DFT results

Q: What does r²SCAN give for monoclinic La<sub>3</sub>Ga<sub>4</sub>Al<sub>2</sub> intermetallic (No. 12)?
A: The volume-specific absorption cross-section σ<sub>abs</sub>/V of a small sphere in H₂O (400–700 nm) is 14 μm²/μm³ and the volume-specific absorption cross-section σ<sub>abs</sub>/V of a small sphere in H₂O (700–1350 nm) is 5.1 μm²/μm³.

Q: What does r²SCAN give for hexagonal MoRu<sub>7</sub> intermetallic (No. 187)?
A: The volume-specific absorption cross-section σ<sub>abs</sub>/V of a small sphere in H₂O (400–700 nm) is 5.9 μm²/μm³ and the volume-specific absorption cross-section σ<sub>abs</sub>/V of a small sphere in H₂O (700–1350 nm) is 2.7 μm²/μm³.

Task: estimate the r²SCAN result for tetragonal Ba<sub>2</sub>RhAuGa intermetallic (No. 129).
Answer: volume-specific absorption cross-section σ<sub>abs</sub>/V of a small sphere in H₂O (400–700 nm) 36 μm²/μm³ and volume-specific absorption cross-section σ<sub>abs</sub>/V of a small sphere in H₂O (700–1350 nm) 7.2 μm²/μm³

Task: estimate the r²SCAN result for trigonal FeZnSb<sub>2</sub> (iron zinc antimonide) (No. 164).
Answer: volume-specific absorption cross-section σ<sub>abs</sub>/V of a small sphere in H₂O (400–700 nm) 12 μm²/μm³ and volume-specific absorption cross-section σ<sub>abs</sub>/V of a small sphere in H₂O (700–1350 nm) 4.1 μm²/μm³

Q: What does r²SCAN give for tetragonal Mg<sub>5</sub>Ag<sub>4</sub>Zn intermetallic (No. 123)?
A: The volume-specific absorption cross-section σ<sub>abs</sub>/V of a small sphere in H₂O (400–700 nm) is 9.3 μm²/μm³ and the volume-specific absorption cross-section σ<sub>abs</sub>/V of a small sphere in H₂O (700–1350 nm) is 2.7 μm²/μm³.

Q: What does r²SCAN give for tetragonal Al<sub>2</sub>CuRh<sub>2</sub>MnTi<sub>2</sub> (No. 115)?
A: The volume-specific absorption cross-section σ<sub>abs</sub>/V of a small sphere in H₂O (400–700 nm) is 10 μm²/μm³ and the volume-specific absorption cross-section σ<sub>abs</sub>/V of a small sphere in H₂O (700–1350 nm) is 3.8 μm²/μm³.

Q: What does r²SCAN give for tetragonal Au<sub>7</sub>GeBi<sub>2</sub> (No. 115)?
A: The volume-specific absorption cross-section σ<sub>abs</sub>/V of a small sphere in H₂O (400–700 nm) is 15 μm²/μm³ and the volume-specific absorption cross-section σ<sub>abs</sub>/V of a small sphere in H₂O (700–1350 nm) is 3.0 μm²/μm³.

Q: What does r²SCAN give for cubic Ba<sub>2</sub>RhPtZn<sub>6</sub> intermetallic (No. 225)?
A: The volume-specific absorption cross-section σ<sub>abs</sub>/V of a small sphere in H₂O (400–700 nm) is 11 μm²/μm³ and the volume-specific absorption cross-section σ<sub>abs</sub>/V of a small sphere in H₂O (700–1350 nm) is 10 μm²/μm³.